Calculated properties

Experiment gives Mn4N (Fe4N type, Pm-3m) at ambient pressure a = 3.868 Å (N-rich limit of homogeneity range). Experiment gives Mn4N (Pm-3m) at ambient pressure a density of 6.76 g/cm³ (X-ray).
Q: What does r2SCAN give for antiperovskite tetramanganese nitride (at 6 GPa)?
A: The length of lattice vector a is 3.916 Å, the density ρ is 6.462 g cm⁻³, the mean nearest-neighbour (NN) spacing is 2.120 Å, the min. Mn–1NN distance is 1.958 Å, the longest Mn–X distance (X = first-shell neighbor) is 2.769 Å and the ΔV/V0 is -4.995 %.

Q: What does LDA give for Ca4Co4BCSi2 (C2/m)?
A: The density of states N(E) averaged over approximately EF ± 0.4 eV is 0.493 states/eV per atom.